Calculated properties

According to HSE06 on r²SCAN geometries, an O atom (bonded to 2 In and 2 Ga; 3.05 Å from the defect) at an O vacancy (charge 0; the missing O was bonded to 3 Ga; nearest metals Ga at 1.5 Å, Ga at 1.6 Å, Ga at 2.4 Å, In at 3.4 Å and Ga at 3.4 Å) in amorphous ternary oxide containing indium and gallium in a mole ratio of 1 to 1 (remark: such values missed their lab check; a learned potential made the glass) has a ¹⁷O NMR quadrupolar coupling parameter C_Q of 3.06 MHz. According to LAK on r²SCAN geometries, an O atom (bonded to 1 Ga and 3 Zn; 3.27 Å from the defect) at interstitial H (charge -1; as H on metal; nearest metals Zn at 1.6 Å, Ga at 2.2 Å, Ga at 2.6 Å, Ga at 3.0 Å and Zn at 3.1 Å) in a-In–Ga–Zn–O with cation ratio In:Ga:Zn = 1:1:4 (remark: such values missed their lab check; a learned potential made the glass; usually not the lowest form at this charge; includes a lasting rearrangement of the glass) has a ¹⁷O NMR quadrupolar coupling parameter C_Q of 4.17 MHz. At the HSE06 on r²SCAN geometries level, an O atom (bonded to 1 Ga and 2 Zn at 1.84 to 1.96 Å) in a-In–Ga–Zn–O with cation ratio In:Ga:Zn = 2:1:3 (sample 7, generated by quenching, no defect introduced) (remark: such values missed their lab check; a learned potential made the glass) shows a ¹⁷O NMR quadrupolar coupling parameter C_Q of 4.61 MHz. According to HSE06 on r²SCAN geometries, an O atom (bonded to 1 Ga and 3 Zn; to 2 Ga and 2 Zn without the defect; 1.87 Å from the defect) at an O vacancy (charge +2; the missing O was bonded to 4 Zn; nearest metals Zn at 1.9 Å, Zn at 2.1 Å, Zn at 2.4 Å, Zn at 3.0 Å and Zn at 3.3 Å) in amorphous ternary oxide containing gallium and zinc in a mole ratio of 1 to 2 (remark: such values missed their lab check; a learned potential made the glass; the sign means little, as η is near 1) has a ¹⁷O NMR quadrupolar coupling parameter C_Q of -2.82 MHz. According to r2SCAN meta-GGA, an O atom (bonded to 1 Ga and 2 Zn; 3.84 Å from the defect) at an O vacancy holding two H (charge +2; as one H on metal and a hydroxyl; the missing O was bonded to 2 Ga and 1 Zn; nearest metals Ga at 1.7 Å, Zn at 2.0 Å, Ga at 2.9 Å, Zn at 3.0 Å and Ga at 3.3 Å) in amorphous ternary oxide containing gallium and zinc in a mole ratio of 1 to 5 (remark: such values missed their lab check; a learned potential made the glass) has a ¹⁷O NMR quadrupolar coupling parameter C_Q of 4.84 MHz and an electric-field-gradient (EFG) asymmetry η of 0.19. According to HSE06 on r²SCAN geometries, an O atom (bonded to 1 In and 2 Ga; 2.93 Å from the defect) at interstitial H (charge -1; as H on metal; nearest metals In at 1.7 Å, Ga at 2.3 Å, Ga at 2.7 Å, Ga at 2.9 Å and Ga at 3.0 Å) in amorphous In-Ga oxide (In:Ga = 1:5) (remark: such values missed their lab check; a learned potential made the glass; usually not the lowest form at this charge; includes a lasting rearrangement of the glass) has a ¹⁷O NMR quadrupolar coupling parameter C_Q of 3.99 MHz. At the LAK on r²SCAN geometries level, an O atom (bonded to 1 In, 1 Ga and 2 Zn; 3.26 Å from the defect) at interstitial H (charge +1; as a hydroxyl; nearest metals Zn at 2.4 Å, Zn at 2.6 Å, Zn at 2.8 Å, Ga at 2.9 Å and In at 3.0 Å) in a-In–Ga–Zn–O with cation ratio In:Ga:Zn = 1:1:2 (remark: such values missed their lab check; a learned potential made the glass; includes a lasting rearrangement of the glass) shows a ¹⁷O NMR quadrupolar coupling parameter C_Q of 2.94 MHz. According to LAK on r²SCAN geometries, an O atom (neighbours Zn at 1.98 Å (which has 4 O), In at 2.11 Å (5 O), In at 2.24 Å (5 O), In at 2.26 Å (5 O); 2.55 Å from the defect) at an O vacancy holding one H (charge -1; as H on metal; the missing O was bonded to 1 In, 1 Ga and 2 Zn; nearest metals Ga at 1.8 Å, Zn at 2.1 Å, In at 2.4 Å, Zn at 2.7 Å and Ga at 3.2 Å) in amorphous In-Ga-Zn oxide (In:Ga:Zn = 3:2:1) (remark: such values missed their lab check; a learned potential made the glass; it may ionize in a larger cell; metals trap two of the electrons, and in HSE06 such forms are almost never as stable as charge +1) has a ¹⁷O NMR quadrupolar coupling parameter C_Q of -2.32 MHz and an electric-field-gradient (EFG) asymmetry η of 0.70. At the LAK on r²SCAN geometries level, an O atom (bonded to 2 Ga and 1 Zn; 2.89 Å from the defect) at an O vacancy (charge 0; the missing O was bonded to 2 Ga and 1 Zn; nearest metals Ga at 1.6 Å, Ga at 1.7 Å, Zn at 2.7 Å, Ga at 3.4 Å and Zn at 3.5 Å) in a-In–Ga–Zn–O with cation ratio In:Ga:Zn = 2:3:1 (remark: such values missed their lab check; a learned potential made the glass) shows a ¹⁷O NMR quadrupolar coupling parameter C_Q of 5.58 MHz. According to r2SCAN meta-GGA, an O atom (bonded to 2 In and 1 Zn at 1.95 to 2.15 Å) in amorphous In-Zn oxide (In:Zn = 5:1) (defect-free, quenched sample 7) (remark: such values missed their lab check; a learned potential made the glass) has a ¹⁷O NMR quadrupolar coupling parameter C_Q of -3.31 MHz and an electric-field-gradient (EFG) asymmetry η of 0.62. According to LAK on r²SCAN geometries, an O atom (neighbours Ga at 1.83 Å (which has 5 O), Ga at 1.99 Å (6 O), In at 2.14 Å (5 O), In at 2.36 Å (5 O); 2.85 Å from the defect) at an O vacancy (charge 0; the missing O was bonded to 4 In; nearest metals In at 1.7 Å, In at 2.3 Å, In at 2.6 Å, In at 2.7 Å and Ga at 2.9 Å) in amorphous In-Ga oxide (In:Ga = 3:1) (remark: such values missed their lab check; a learned potential made the glass; it may ionize in a larger cell) has a ¹⁷O NMR quadrupolar coupling parameter C_Q of 2.85 MHz and an electric-field-gradient (EFG) asymmetry η of 0.29. According to HSE06 on r²SCAN geometries, an O atom (bonded to 1 In and 2 Ga; 2.80 Å from the defect) at an O vacancy holding one H (charge -1; as H on metal; the missing O was bonded to 1 In and 2 Ga; nearest metals Ga at 1.9 Å, Ga at 2.0 Å, In at 2.3 Å, In at 3.0 Å and Zn at 3.5 Å) in amorphous In-Ga-Zn oxide (In:Ga:Zn = 2:1:1) (remark: such values missed their lab check; a learned potential made the glass; it may ionize in a larger cell; metals trap two of the electrons, and in HSE06 such forms are almost never as stable as charge +1) has a ¹⁷O NMR quadrupolar coupling parameter C_Q of -3.99 MHz. At the r2SCAN meta-GGA level, an O atom (bonded to 2 In and 1 Ga; to 2 In and 2 Ga without the defect; 2.08 Å from the defect) at an O vacancy with one H 2.6 Å away (charge -1; as H on metal; the missing O was bonded to 2 In and 1 Ga; the metals nearest to the vacant site are In at 1.4 Å, In at 1.9 Å, Ga at 2.2 Å, In at 3.4 Å and In at 3.4 Å) in amorphous ternary oxide containing indium and gallium in a mole ratio of 2 to 1 (remark: such values missed their lab check; a learned potential made the glass; metals trap two of the electrons, and in HSE06 such forms are almost never as stable as charge +1) shows a ¹⁷O NMR quadrupolar coupling parameter C_Q of 4.51 MHz and an electric-field-gradient (EFG) asymmetry η of 0.88. According to r2SCAN meta-GGA, an O atom (bonded to 3 In and 1 Zn; 3.36 Å from the defect) at interstitial H (charge -1; as a hydroxyl; nearest metals Zn at 2.6 Å, In at 2.9 Å, In at 2.9 Å, Ga at 3.0 Å and In at 3.1 Å) in amorphous In-Ga-Zn oxide (In:Ga:Zn = 3:1:1) (remark: such values missed their lab check; a learned potential made the glass; it may ionize in a larger cell; metals trap two of the electrons, and in HSE06 such forms are almost never as stable as charge +1) has a ¹⁷O NMR quadrupolar coupling parameter C_Q of -1.94 MHz and an electric-field-gradient (EFG) asymmetry η of 0.11. According to HSE06 on r²SCAN geometries, an O atom (bonded to 2 Ga and 1 Zn; 3.91 Å from the defect) at interstitial H (charge -1; as H on metal; nearest metals Ga at 1.6 Å, Zn at 1.8 Å, Ga at 2.8 Å, Ga at 2.9 Å and Ga at 3.0 Å) in a-In–Ga–Zn–O with cation ratio In:Ga:Zn = 1:4:1 (remark: such values missed their lab check; a learned potential made the glass; usually not the lowest form at this charge) has a ¹⁷O NMR quadrupolar coupling parameter C_Q of 6.05 MHz. At the HSE06 on r²SCAN geometries level, an O atom (bonded to 1 Ga and 3 Zn at 1.85 to 2.04 Å) in amorphous ternary oxide containing gallium and zinc in a mole ratio of 1 to 1 (sample 6, generated by quenching, no defect introduced) (remark: such values missed their lab check; a learned potential made the glass) shows a ¹⁷O NMR quadrupolar coupling parameter C_Q of -1.94 MHz. At the r2SCAN meta-GGA level, an O atom (neighbours In at 2.11 Å (which has 5 O), In at 2.15 Å (6 O), In at 2.26 Å (6 O); 2.81 Å from the defect) at an O vacancy with one H 2.5 Å away (charge -1; as H on metal; the missing O was bonded to 4 In; the metals nearest to the vacant site are In at 1.6 Å, In at 1.9 Å, In at 2.4 Å, In at 2.6 Å and Zn at 3.6 Å) in amorphous In-Zn oxide (In:Zn = 2:1) (remark: such values missed their lab check; a learned potential made the glass; it may ionize in a larger cell; metals trap two of the electrons, and in HSE06 such forms are almost never as stable as charge +1) shows a ¹⁷O NMR quadrupolar coupling parameter C_Q of 3.05 MHz and an electric-field-gradient (EFG) asymmetry η of 0.23. At the r2SCAN meta-GGA level, an O atom (bonded to 2 In and 2 Zn; 2.79 Å from the defect) at an O vacancy holding one H (charge +1; as H on metal; the missing O was bonded to 1 In and 2 Ga; nearest metals Ga at 1.8 Å, In at 2.3 Å, Zn at 2.8 Å, Zn at 2.8 Å and Zn at 3.1 Å) in amorphous In-Ga-Zn oxide (In:Ga:Zn = 1:2:1) (remark: such values missed their lab check; a learned potential made the glass; the sign means little, as η is near 1) shows a ¹⁷O NMR quadrupolar coupling parameter C_Q of -1.97 MHz and an electric-field-gradient (EFG) asymmetry η of 0.95. At the r2SCAN meta-GGA level, an O atom (bonded to 4 In; 3.55 Å from the defect) at interstitial H (charge +1; as a hydroxyl; nearest metals Ga at 2.4 Å, In at 2.6 Å, Zn at 2.9 Å, In at 3.1 Å and In at 3.2 Å) in a-In–Ga–Zn–O with cation ratio In:Ga:Zn = 5:1:6 (remark: such values missed their lab check; a learned potential made the glass) shows a ¹⁷O NMR quadrupolar coupling parameter C_Q of 3.14 MHz and an electric-field-gradient (EFG) asymmetry η of 0.39. According to r2SCAN meta-GGA, an O atom (bonded to 2 Ga and 1 Zn; 2.88 Å from the defect) (the higher in coupling of 2 such) at an O vacancy with one H 4.0 Å away (charge +1; as H on metal; the missing O was bonded to 3 Ga; the metals nearest to the vacant site are Ga at 1.7 Å, Ga at 2.1 Å, Ga at 2.4 Å, Ga at 3.0 Å and Ga at 3.4 Å) in amorphous ternary oxide containing gallium and zinc in a mole ratio of 5 to 1 (remark: such values missed their lab check; a learned potential made the glass; includes a lasting rearrangement of the glass) has a ¹⁷O NMR quadrupolar coupling parameter C_Q of 6.10 MHz and an electric-field-gradient (EFG) asymmetry η of 0.41. At the HSE06 on r²SCAN geometries level, an O atom (bonded to 2 In and 2 Zn; 2.62 Å from the defect) at an O vacancy holding one H (charge -1; as H on metal; the missing O was bonded to 2 In and 2 Zn; nearest metals In at 1.7 Å, Zn at 1.9 Å, In at 2.1 Å, Zn at 2.4 Å and Ga at 3.4 Å) in melt-quenched amorphous InGaZnO<sub>4</sub> (quench rate 3 K/ps) (remark: such values missed their lab check; a learned potential made the glass; it may ionize in a larger cell; metals trap two of the electrons, and in HSE06 such forms are almost never as stable as charge +1) shows a ¹⁷O NMR quadrupolar coupling parameter C_Q of 2.42 MHz. At the HSE06 on r²SCAN geometries level, an O atom (bonded to 2 In and 1 Ga; to 3 In and 1 Ga without the defect; 3.24 Å from the defect) at an O vacancy (charge 0; the missing O was bonded to 3 In; nearest metals In at 2.1 Å, In at 2.2 Å, In at 2.8 Å, In at 3.6 Å and In at 3.6 Å) in amorphous In-Ga-Zn oxide (In:Ga:Zn = 10:1:1) (remark: such values missed their lab check; a learned potential made the glass; it may ionize in a larger cell; includes a lasting rearrangement of the glass) shows a ¹⁷O NMR quadrupolar coupling parameter C_Q of 5.72 MHz. At the r2SCAN meta-GGA level, an O atom (bonded to 1 In and 2 Ga; 3.12 Å from the defect) at an O vacancy holding two H (charge +2; as one H on metal and a hydroxyl; the missing O was bonded to 2 In and 1 Ga; nearest metals Ga at 1.9 Å, In at 2.7 Å, Ga at 3.0 Å, Ga at 3.2 Å and In at 3.4 Å) in amorphous ternary oxide containing indium and gallium in a mole ratio of 1 to 2 (remark: such values missed their lab check; a learned potential made the glass) shows a ¹⁷O NMR quadrupolar coupling parameter C_Q of 4.15 MHz and an electric-field-gradient (EFG) asymmetry η of 0.77. At the HSE06 on r²SCAN geometries level, an O atom (bonded to 3 In and 1 Zn at 2.01 to 2.28 Å) in a-In–Ga–Zn–O with cation ratio In:Ga:Zn = 2:1:2 (sample 6, generated by quenching, no defect introduced) (remark: such values missed their lab check; a learned potential made the glass) shows a ¹⁷O NMR quadrupolar coupling parameter C_Q of 2.71 MHz.